Simulation summary

We ran r²SCAN on Mg2Rh5B2Sb (P4/mbm) and found that its lightness (L*) is 75, its CIE a* is 1, its b* (CIELAB color) is 1 and its C* (CIELAB color) is 2. When BaLuCuSe2S (Cmcm) is calculated with r²SCAN, the ΔE_hull is 0.0 meV/atom, the cohesive energy per atom is 4.91 eV per atom and the calculated density is 6.53 g cm⁻³. We ran r²SCAN on YCr2Mn10 (Cmcm) and found that its calculated electronic band gap is 0.00 eV. When CuInBr4 (P-42c) is calculated with r2SCAN with spin–orbit coupling, the spin splitting of the valence band is 0.00 meV, the valence-band spin-splitting constant is 0.07 eV Å and the magnitude of the conduction-band spin splitting is 0.00 meV. We ran r²SCAN on BaZn2In2 (I4/mmm) and found that its PDOS(EF) of barium 5d orbitals per eV per atom of Ba is 0.66, its PDOS(EF) of zinc 3d orbitals per eV per atom of Zn is 0.010, its PDOS(EF) of indium 5s orbitals per eV per atom of In is 0.056 and its PDOS(EF) of indium 5p orbitals per eV per atom of In is 0.47. We ran r²SCAN on La2YCoSn (P4/mmm) and found that its modulus of rigidity (G) is 36.4 GPa, its Young's modulus is 90.4 GPa, its lateral contraction ratio ν is 0.24, its calculated density is 6.39 g cm⁻³, its bulk modulus B is 57.9 GPa and its A^U is 0.05. When Ni(O2)F (C2221) is calculated with r2SCAN+U, the ε″ (interband, 3 eV) is 2.4 and the ε″ (interband, 5 eV) is 1.3. When NiCl2·4H2O (P2_1/c) is calculated with r2SCAN+U+rVV10, the n(Ni 3d) per atom summed over filled states is 8.2, the nickel 3d band centre (filled states only, valence band top at zero) is -2.13 eV, the n(O 2p) per atom summed over filled states is 5.0, the oxygen 2p band centre (filled states only, valence band top at zero) is -4.33 eV, the n(H 1s) per atom summed over filled states is 0.4 and the hydrogen 1s band centre (filled states only, valence band top at zero) is -7.02 eV. When CsPm(SeO4)2 (P-3) is calculated with r²SCAN, the electric field gradient Vzz at Cs is 5.64 ×10²¹ V/m², the ηQ(Cs) is 0.00, the Cs quadrupolar coupling magnitude is 0.468 MHz, the highest zero-field quadrupole resonance frequency of the Cs nuclei is 0.100 MHz, the electric field gradient Vzz at Se is -6.21 ×10²¹ V/m² and the ηQ(Se) is 0.00. We ran r2SCAN+U on Ca2BiCrO6 (P2_1/m) and found that its ΔE_hull is 117 meV/atom, its calculated density is 5.93 g cm⁻³ and its ΔEf with SOC is -2.276 eV per atom. We ran r2SCAN+rVV10 shifted to the HSE06 gap on Tl3NbSe3S (R3m) and found that its long-wavelength index of refraction is 2.80, its ion-clamped dielectric constant is 7.86, its refractive index at 589 nm is 3.15, its optical birefringence (λ → ∞) is 0.009, its birefringence Δn at 589 nm is 0.010 and its photon energy at which the direct absorption coefficient reaches 1 μm⁻¹ is 2.53 eV. We ran r2SCAN+U on NiCO3 (R-3c) and found that its average net Bader charge per Ni atom is 1.42 e, its average net Bader charge per C atom is 2.39 e and its average net Bader charge per O atom is -1.27 e.